Formula	Symmetry	Case	Functional	Remark	Result
KSn3Cl7	#12	-	r2SCAN+rVV10	-	energy of formation -1.35 eV per atom
AgSnTeSe	#166	119Sn Mössbauer effect	r2SCAN+rVV10	-	isomer shift against CaSnO3 or SnO2 (Sn) 2.79 mm/s; quadrupole splitting (Sn) -0.15 mm/s; field gradient Vzz (Sn) 1.80 ×10²¹ V/m²; field gradient's asymmetry (Sn) 0.00
Y3AlS	#62	-	r2SCAN+rVV10	-	field gradient Vzz (Al) 2.62 ×10²¹ V/m²; field gradient's asymmetry (Al) 0.51; quadrupole coupling size (Al) 9.28 MHz; highest NQR line (Al) 2.66 MHz; field gradient Vzz (S) 0.70 ×10²¹ V/m²; field gradient's asymmetry (S) 0.62
CaBi2O4	#166	-	r2SCAN+rVV10	-	field gradient Vzz (Ca) 3.34 ×10²¹ V/m²; field gradient's asymmetry (Ca) 0.00; quadrupole coupling size (Ca) 3.30 MHz; highest NQR line (Ca) 0.706 MHz; field gradient Vzz (Bi) -92.9 ×10²¹ V/m²; field gradient's asymmetry (Bi) 0.00
Ca2Pt2Ag	#15	-	r²SCAN	-	unscreened plasma energy of free electrons 3.67 eV; least unscreened plasma energy over polarisations 3.02 eV; lowest plasmon 8.47 eV; sunlight absorbed by an opaque piece 48 %; daylight through a 10 nm film 33 %; width of hyperbolic range 0.00 eV
CaScCo4	#216	-	r²SCAN	-	states at the Fermi level 1.18 per eV per atom
YNiZn	#62	-	r²SCAN	metallic, and in good metals electrons carry most of the heat	bulk over shear modulus 3.03; longitudinal sound speed 4.51 km/s; transverse sound speed 2.16 km/s; mean sound speed 2.43 km/s; Debye temperature 278 K; minimum lattice thermal conductivity 0.73 W/(m K)
C7H4Cl2O	P21/c	-	r2SCAN+rVV10	-	energy above hull 292 meV/atom; cohesive energy 5.06 eV/atom; density 1.78 g/cm³
Ba2ZnGa7	#115	-	r²SCAN	-	shear modulus 33.6 GPa; Young's modulus 83.4 GPa; Poisson ratio 0.24; density 6.21 g/cm³; hydrostatic bulk modulus 54.1 GPa; universal anisotropy index 0.15
La2Pd12As7	#147	-	r²SCAN	-	electrons per atom (filled shells, La 5d) 2.2; band centre from the Fermi level (filled shells, La 5d) -2.88 eV; electrons per atom (filled shells, La 4f) 0.2; band centre from the Fermi level (filled shells, La 4f) -2.17 eV; electrons per atom (filled shells, Pd 4d) 9.2; band centre from the Fermi level (filled shells, Pd 4d) -3.32 eV
Ti4MoSe4	I4/m	-	r²SCAN	-	elastic constant (C11) 152 GPa; elastic constant (C12) 93.2 GPa; elastic constant (C13) 46.3 GPa; elastic constant (C33) 178 GPa; elastic constant (C44) 66.4 GPa; elastic constant (C66) 72.9 GPa
dirubidium monofluorophosphate	#62	-	r²SCAN	-	electrons per atom (filled shells, F 2p) 5.6; band centre from the valence band top (filled shells, F 2p) -5.31 eV
Ag2AtF·H2O	P21	-	r2SCAN+rVV10	-	calculated band gap 0.91 eV
CsCoCl3·2H2O	Pcca	-	r2SCAN+U	-	electrons per atom (filled shells, Cs 5p) 6.0; band centre from the valence band top (filled shells, Cs 5p) -6.35 eV; electrons per atom (filled shells, Co 3d) 7.2; band centre from the valence band top (filled shells, Co 3d) -2.42 eV; electrons per atom (filled shells, O 2p) 5.0; band centre from the valence band top (filled shells, O 2p) -4.64 eV
TbNpPo4	#44	-	r2SCAN+rVV10	-	site moments without 4f moments (Np) 3.76 μB
Eu3Rh	#62	-	r²SCAN	metallic, and in good metals electrons carry most of the heat	bulk over shear modulus 2.19; longitudinal sound speed 2.56 km/s; transverse sound speed 1.36 km/s; mean sound speed 1.52 km/s; Debye temperature 145 K; minimum lattice thermal conductivity 0.30 W/(m K)
YbPtP	#187	-	r²SCAN	-	plasma frequency 2.77 eV; rms Fermi velocity 1.85 ×10⁵ m/s; resistivity times mean free path 16.9 ×10⁻¹⁶ Ω m²; lowest plasma frequency 1.45 eV; highest plasma frequency 3.24 eV; resistivity times mean free path along best axis 13.5 ×10⁻¹⁶ Ω m²
Zn4P6N12Te	I-43m	-	r²SCAN	-	bulk over shear modulus 1.97; longitudinal sound speed 8.06 km/s; transverse sound speed 4.43 km/s; mean sound speed 4.94 km/s; Debye temperature 635 K; minimum lattice thermal conductivity 1.8 W/(m K)
RbPbAs	#156	-	r2SCAN shifted to the HSE06 gap + spin-orbit coupling	-	refractive index at 589 nm (across c) 3.71; refractive index at 589 nm (along c) 2.72
CaTi11O20	#2	-	r2SCAN+U	-	gap slope with pressure -30.9 meV/GPa; calculated gap slope with log volume 4.40 eV; log moment slope with log volume 0.28; hydrostatic bulk modulus 142 GPa
Ba4PtRe2O12	#12	-	r²SCAN	-	nearest neighbours (Re–O) 1.82 Å; nearest neighbours (Pt–O) 2.02 Å; nearest neighbours (Ba–O) 2.62 Å
Na2BeGeTe4	I-4	-	r2SCAN+rVV10	-	electron density of states mass 1.0 m_e; effective density of conduction states at 300 K 2.6e+19 per cm³; distance to the next conduction band 1.89 eV; hole mass 0.53 m_e; hole density of states mass 0.54 m_e; effective density of valence states at 300 K 1e+19 per cm³
Hf4SiAs	#124	-	r²SCAN	-	energy of formation -0.83 eV per atom
Na4PdIn3O8	#12	-	r²SCAN	-	volume 12.2 Å³ per atom
CaPt3Si	#107	-	r²SCAN	-	absorption of a small sphere in water (400 to 700 nm) 16 μm²/μm³; absorption of a small sphere in water (700 to 1350 nm) 3.3 μm²/μm³
NaSr2Cd2Sb3	#62	-	r2SCAN+rVV10 shifted to the HSE06 gap	-	refractive index at 589 nm (along a) 4.23; refractive index at 589 nm (along b) 4.09; refractive index at 589 nm (along c) 4.16
BaAg3Sb2	C2/m	-	r2SCAN+rVV10	-	absorption of a small sphere in water (400 to 700 nm) 12 μm²/μm³; absorption of a small sphere in water (700 to 1350 nm) 4.7 μm²/μm³
TlPb2NpCl8	#10	-	r2SCAN+U	-	sizes of spin moments (with spin-orbit coupling, Np) 3.57 μB; net spin moment (with spin-orbit coupling) 3.88 μB per formula unit
KCdPuTe3	Cmcm	-	r2SCAN+rVV10	-	energy of formation -1.14 eV per atom
Fe2Pt3Cu	#123	-	r²SCAN	-	mean Bader basin volume (Fe) 9.9 Å³; mean Bader basin volume (Pt) 17.5 Å³; mean Bader basin volume (Cu) 10.3 Å³
NiCu6Ga	#139	-	r²SCAN	-	volume 11.6 Å³ per atom
MnAu4Bi	#123	-	r²SCAN	-	states at the Fermi level per eV per atom of its element (Mn 3d) 0.23; states at the Fermi level per eV per atom of its element (Au 5d) 0.061; states at the Fermi level per eV per atom of its element (Bi 6s) 0.021; states at the Fermi level per eV per atom of its element (Bi 6p) 0.45